DFT results

| Crystal | Symmetry | Case | Theory | Remark | Result |
|---|---|---|---|---|---|
| SrRu$_2$O$_6$ | P$\bar{3}$1m | - | r²SCAN+D3(BJ) | doubtful: a missing or small moment may come from starting with too little spin, or none | energy of formation -1.59 eV/atom |
| Sc$_6$Sn$_2$N | Fm$\bar{3}$m | - | vdW-DF3-opt2 | - | density of states within about 0.2 eV of the Fermi level 1.101 states/eV per atom |
| Cu3AuIn5Sn3 | Cm | - | DFT (r2SCAN) | - | volume 22.0 Å³/atom |
| Ruddlesden-Popper Sr$_2$TiO$_4$ | - | titanium-site ruthenium, 1 in 5 | DFT-PBEsol | - | net spin moment of the cell 2 μB; largest spin moment on one atom 1.319 μB |
| AuCu2Zn | I4/mmm | - | PET-MAD-S 1.6 (machine-learned potential) | - | lowest optical phonon at the zone centre (negative if imaginary) 98.05 cm⁻¹ |
| La$_4$SnAsS$_2$ | P2/m | arsenic-site phosphorus, 1 in 4 | DFT (r2SCAN) | - | lattice constant a 7.489 Å; lattice constant b 4.371 Å; lattice constant c 7.577 Å; mean distance from the doped site to its 6 nearest neighbours 3.040 Å; change in volume per atom -0.406 % |
| Cd$_3$Zn$_2$Se$_4$Te | R3m | neutral zinc monovacancy (next to 4 Se), 40-atom cell | hybrid DFT (HSE06) | doubtful: the moment doesn't fit the electron count, so bands are partly filled on this k-mesh | theoretical widest gap near the Fermi level 1.095 eV; theoretical gap between filled and empty levels 0.000 eV; net spin moment of the cell 1 μB; largest spin moment on one atom 0.231 μB |
| MnCu$_2$Zn$_6$ (010) | C2/m | 7.6 Å film | hybrid DFT (HSE06) | not the ground state | net moment 0.44 μB/atom |
| KAu$_3$Sn$_3$ | Pmmn | - | hybrid DFT (HSE06) | doubtful: it includes the strain energy of another functional's geometry | energy of formation -0.25 eV/atom |
| NbNi$_4$P$_2$ (001) | P4$_2$/mnm | 5.3 Å film | SOGGA | doubtful: it includes the strain energy of another functional's geometry | surface energy 2.48 J/m2 |
| La$_2$Ni$_2$GeAs | P$\bar{6}$m2 | lanthanum-site calcium, 1 in 8 | DFT (r2SCAN) | - | density of states within about 0.4 eV of the Fermi level 0.669 states/eV per atom |
| ScNbO$_4$ (010) | C2/c | 10.5 Å film | MACE-MPA-0 (machine-learned potential) | doubtful: the cells may differ in a second way, such as a distortion that only some of them made, so their differences needn't come from the stated change | surface energy 0.79 J/m2 |